First-principles data

At the PBE0@PBE level, CsRbClI (P4mm, No. 99) (-3.6% biaxial strain in the (001) plane, other dimensions held) shows a calculated minimum vertical band gap of 6.022 eV.
At the PW91+SOC level, 1T-HfS2 (P-3m1) shows a calculated minimum vertical band gap of 1.713 eV.